Calculated properties

Compound  Method  Remark  ρ₀λ product along a (constant mean free path approximation) [×10⁻¹⁶ Ω m²]  ρλ along the b axis at constant λ [×10⁻¹⁶ Ω m²]  ρ₀λ product along c (constant mean free path approximation) [×10⁻¹⁶ Ω m²]  Directionally averaged resistivity–mean free path product, constant-λ approximation [×10⁻¹⁶ Ω m²]
AuCd-type MoPt  HSE06  not checked against measurements  9.55  7.91  25.2  11.1